DFT results

Q: What does scalar-relativistic CCSD(T) give for an isolated neutral I–Ta atom pair (lowest state identified, spin-unrestricted SCF) (remark: less sure, as one determinant describes the pair poorly; unlike r2SCAN's)?
A: The excess of α over β electrons at an interatomic distance of 2 Å is 2 and the excess of α over β electrons at an interatomic distance of 2.4 Å is 2.

Q: What does scalar-relativistic r2SCAN give for an isolated neutral H–Na atom pair (lowest state identified, spin-unrestricted SCF)?
A: The excess of α over β electrons at an interatomic distance of 0.05 Å is 0.00, the excess of α over β electrons at an interatomic distance of 0.07 Å is 0.00, the excess of α over β electrons at an interatomic distance of 0.1 Å is 0.00, the excess of α over β electrons at an interatomic distance of 0.125 Å is 0.00, the excess of α over β electrons at an interatomic distance of 0.15 Å is 0.00 and the excess of α over β electrons at an interatomic distance of 0.2 Å is 0.00.

Q: What does scalar-relativistic r2SCAN give for an isolated neutral C–Ag atom pair (lowest state identified, spin-unrestricted SCF)?
A: The excess of α over β electrons at an interatomic distance of 1 Å is 3, the excess of α over β electrons at an interatomic distance of 1.1 Å is 3, the excess of α over β electrons at an interatomic distance of 1.2 Å is 3, the excess of α over β electrons at an interatomic distance of 1.3 Å is 3, the excess of α over β electrons at an interatomic distance of 1.4 Å is 3 and the excess of α over β electrons at an interatomic distance of 1.5 Å is 3.

Q: What does scalar-relativistic r2SCAN give for an isolated neutral Be–Co atom pair (lowest state identified, spin-unrestricted SCF) (remark: spin-contaminated, so the true ground state's may differ)?
A: The excess of α over β electrons at an interatomic distance of 1.5 Å is 1 and the excess of α over β electrons at an interatomic distance of 1.6 Å is 1.

Q: What does scalar-relativistic Hartree-Fock give for an isolated pair of neutral K and Fe atoms (lowest electronic state found, spin-unrestricted) (remark: unlike r2SCAN's)?
A: The excess of α over β electrons at an interatomic distance of 1.3 Å is 3, the excess of α over β electrons at an interatomic distance of 1.4 Å is 3, the excess of α over β electrons at an interatomic distance of 1.5 Å is 3, the excess of α over β electrons at an interatomic distance of 1.6 Å is 3, the excess of α over β electrons at an interatomic distance of 2 Å is 5 and the excess of α over β electrons at an interatomic distance of 2.2 Å is 5.

Q: What does scalar-relativistic CCSD(T) give for an isolated neutral Zr–I atom pair (lowest state identified, spin-unrestricted SCF) (remark: less sure, as one determinant describes the pair poorly; unlike r2SCAN's)?
A: The excess of α over β electrons at an interatomic distance of 2.4 Å is 1.

Task: estimate the scalar-relativistic r2SCAN result for an isolated neutral Ni–Ag atom pair (lowest state identified, spin-unrestricted SCF).
Answer: excess of α over β electrons at an interatomic distance of 1.3 Å 1, excess of α over β electrons at an interatomic distance of 1.4 Å 1, excess of α over β electrons at an interatomic distance of 1.5 Å 1, excess of α over β electrons at an interatomic distance of 1.6 Å 1, excess of α over β electrons at an interatomic distance of 1.8 Å 1 and excess of α over β electrons at an interatomic distance of 2 Å 1

Task: estimate the scalar-relativistic r2SCAN result for an isolated neutral Se–Y atom pair (lowest state identified, spin-unrestricted SCF).
Answer: excess of α over β electrons at an interatomic distance of 0.7 Å 1, excess of α over β electrons at an interatomic distance of 0.8 Å 1, excess of α over β electrons at an interatomic distance of 0.9 Å 1, excess of α over β electrons at an interatomic distance of 1 Å 3, excess of α over β electrons at an interatomic distance of 1.1 Å 3 and excess of α over β electrons at an interatomic distance of 1.2 Å 3

Task: estimate the scalar-relativistic LDA result for an isolated neutral Ge–Mo atom pair (lowest state identified, spin-unrestricted SCF) (remark: unlike r2SCAN's).
Answer: excess of α over β electrons at an interatomic distance of 1.2 Å 0.00 and excess of α over β electrons at an interatomic distance of 1.3 Å 2

Q: What does scalar-relativistic r2SCAN give for the Rh–Rh pair (neutral atoms, isolated) (lowest state identified, spin-unrestricted SCF)?
A: The excess of α over β electrons at an interatomic distance of 0.9 Å is 2, the excess of α over β electrons at an interatomic distance of 1 Å is 2, the excess of α over β electrons at an interatomic distance of 1.1 Å is 2, the excess of α over β electrons at an interatomic distance of 1.2 Å is 2, the excess of α over β electrons at an interatomic distance of 1.3 Å is 2 and the excess of α over β electrons at an interatomic distance of 1.4 Å is 2.

Task: estimate the scalar-relativistic ωB97M-V result for an isolated neutral Sc–In atom pair (lowest state identified, spin-unrestricted SCF) (remark: unlike r2SCAN's).
Answer: excess of α over β electrons at an interatomic distance of 0.35 Å 0.00, excess of α over β electrons at an interatomic distance of 1.3 Å 2, excess of α over β electrons at an interatomic distance of 1.4 Å 2, excess of α over β electrons at an interatomic distance of 1.5 Å 0.00, excess of α over β electrons at an interatomic distance of 1.6 Å 0.00 and excess of α over β electrons at an interatomic distance of 2.2 Å 2

Q: What does scalar-relativistic CCSD(T) give for an isolated pair of neutral Ar and La atoms (lowest electronic state found, spin-unrestricted) (remark: unlike r2SCAN's)?
A: The excess of α over β electrons at an interatomic distance of 1.2 Å is 3, the excess of α over β electrons at an interatomic distance of 3 Å is 1, the excess of α over β electrons at an interatomic distance of 3.25 Å is 1 and the excess of α over β electrons at an interatomic distance of 3.5 Å is 1.

Task: estimate the scalar-relativistic PBE0 result for an isolated pair of neutral Cl and Se atoms (lowest electronic state found, spin-unrestricted) (remark: unlike r2SCAN's).
Answer: excess of α over β electrons at an interatomic distance of 0.8 Å 1

Q: What does scalar-relativistic r2SCAN give for an isolated neutral H–F atom pair (lowest state identified, spin-unrestricted SCF)?
A: The excess of α over β electrons at an interatomic distance of 0.6 Å is 0.00, the excess of α over β electrons at an interatomic distance of 0.7 Å is 0.00 and the excess of α over β electrons at an interatomic distance of 0.8 Å is 0.00.

Task: estimate the scalar-relativistic r2SCAN result for an isolated neutral In–Hg atom pair (lowest state identified, spin-unrestricted SCF).
Answer: excess of α over β electrons at an interatomic distance of 0.4 Å 1, excess of α over β electrons at an interatomic distance of 0.45 Å 1, excess of α over β electrons at an interatomic distance of 0.5 Å 1, excess of α over β electrons at an interatomic distance of 0.7 Å 1, excess of α over β electrons at an interatomic distance of 0.8 Å 1 and excess of α over β electrons at an interatomic distance of 0.9 Å 1

Q: What does scalar-relativistic CCSD(T) give for an isolated neutral Sn–Hf atom pair (lowest state identified, spin-unrestricted SCF) (remark: unlike r2SCAN's)?
A: The excess of α over β electrons at an interatomic distance of 1.5 Å is 0.00.